First-principles data

Crystal, Space group, Functional, Result
ZrRhPdCu, "F-43m, No. 216", r2SCAN, mean Bader charge (Zr) 1.74 e; mean Bader charge (Rh) -0.91 e; mean Bader charge (Pd) -0.79 e; mean Bader charge (Cu) -0.05 e
K3Ce3GeSe8, "R-3m, No. 166", r2SCAN+rVV10, net magnetic moment 0.07 μB/atom
ScCuGa2, "Cmcm, No. 63", r2SCAN, states at the Fermi level 0.43 per eV per atom
NiPS4, P-1, r2SCAN+rVV10, largest spin moment within a sphere 0.69 μB
Sc5Ga2Sn2, "Cmce, No. 64", r2SCAN, absorption of a small sphere in water (400 to 700 nm) 19 μm²/μm³; absorption of a small sphere in water (700 to 1350 nm) 5.7 μm²/μm³
CuAu2ZnAl, P21/m, r2SCAN, colour CIELAB (L*) 85; colour CIELAB (a*) 2; colour CIELAB (b*) 1; colour CIELAB (C*) 2
Ni2AuAl, "Pmmn, No. 59", r2SCAN, reflectance (450 nm) 49 %; reflectance (550 nm) 53 %; reflectance (633 nm) 57 %; reflectance (650 nm) 57 %
AlGeTe, "R-3m, No. 166", r2SCAN+rVV10, hydrostatic bulk modulus 28.7 GPa